SevenNet-l3i5 (machine-learned potential) gives the Zn3Cu2Ag(110) surface (space group P4/mmm, tetragonal) (t_film = 4.0 Å) a surface energy σ of 0.97 J/m^2.
r²SCAN gives the Cu3Au-type Ni3Pt(111) surface (t_film = 8.3 Å) a surface energy σ of 1.87 J/m^2.